At the r²SCAN+rVV10 level, Li2Se(110) (Fm-3m) on CsPbBr3(110) (Pm-3m) shows an ideal work of separation of 0.54 J m⁻², a minimum distance across the interface d_min of 2.55 Å and an interface dipole barrier of -0.30 eV.
According to r²SCAN+rVV10, Pa-3 MgTe2(100) on Pmc21 ScAlN2(010) [wurtzite (10-10)] has an ideal work of separation of 1.44 J m⁻², a minimum distance across the interface d_min of 2.10 Å and an interface dipole barrier of 2.80 eV.